DFT results

| Crystal | Case | Functional | Remark | Standard deviation of per-atom Zn 1s binding-energy shifts in the initial-state approximation [eV] | Lowest initial-state Zn 1s BE shift relative to the site average [eV] | Maximum initial-state Zn 1s binding-energy shift relative to the mean over these atoms [eV] |
|---|---|---|---|---|---|---|
| In-Zn-O in the amorphous phase (In:Zn at. ratio 1:2) | 48 Zn atoms, defect-free, quenched sample 5 | DFT (r2SCAN) | not checked against measurements; a learned potential made the glass | 0.24 | -0.74 | 0.54 |